Computed values

Formula & Symmetry & System & Method & Remark & Result \\
\hline
hexagonal BaBr2 & P-62m & electrons & HSE06+SOC & - & Seebeck coefficient at 300 K (doping 1e+18 per cm³) -413 μV/K; Seebeck coefficient at 300 K (doping 1e+19 per cm³) -222 μV/K; Seebeck coefficient at 300 K (doping 1e+20 per cm³) -75 μV/K \\
CaSnSeS & Pmm2 & - & HSE06+SOC & - & undoped conductivity over relaxation time (c, 300 K) 0.079 ×10¹⁸ per Ω m s; undoped conductivity over relaxation time (c, 600 K) 0.66 ×10¹⁸ per Ω m s; undoped conductivity over relaxation time (c, 900 K) 1.7 ×10¹⁸ per Ω m s \\
BaLaCuSe₃ (barium lanthanum copper selenide) & Cmcm & - & r2SCAN+rVV10 & - & nearest neighbours (Cu–Se) 2.46 Å; nearest neighbours (La–Se) 2.94 Å; nearest neighbours (Ba–Se) 3.25 Å \\
ZnInGaTeS3 & P1 & - & r2SCAN+rVV10 and r2SCAN & signs depend on the cell's orientation & piezoelectric strain coefficient (d21) 0.7 pC/N; piezoelectric strain coefficient (d22) 0.5 pC/N; piezoelectric strain coefficient (d23) -0.6 pC/N; piezoelectric strain coefficient (d24) -3.2 pC/N; piezoelectric strain coefficient (d25) -5.0 pC/N; piezoelectric strain coefficient (d26) 1.2 pC/N \\
ZnIn₂Se₄ (zinc indium selenide) & I4̄ & 600 K & r2SCAN+rVV10 & - & lattice thermal conductivity (a) 2.2 W/(m K); lattice thermal conductivity (b) 2.2 W/(m K); lattice thermal conductivity (c) 2.4 W/(m K) \\
LiYbP4O12 & C2/c & at 600 K & DFT (r2SCAN) & - & frequency below which heat is carried in 100 nm grains (50%) 61 cm-1; frequency below which heat is carried in 100 nm grains (90%) 949 cm-1 \\
Ag₂CdSiTe₃Se & Cm & - & r2SCAN+rVV10 and r2SCAN & - & largest longitudinal e 0.20 C/m²; largest longitudinal d 5.2 pC/N; largest shear d 8.0 pC/N; size of hydrostatic d 0.6 pC/N; largest longitudinal g 50.9 mV m/N; largest thickness coupling k2 0.6 % \\
ZnC₂O₄N₄H₆ & Pc & - & r2SCAN+rVV10 & - & rms displacement at 298 K (Zn, a) 0.138 Å; rms displacement at 298 K (Zn, b) 0.116 Å; rms displacement at 298 K (Zn, c) 0.123 Å; rms displacement at 298 K (C, a) 0.116 Å; rms displacement at 298 K (C, b) 0.116 Å; rms displacement at 298 K (C, c) 0.111 Å \\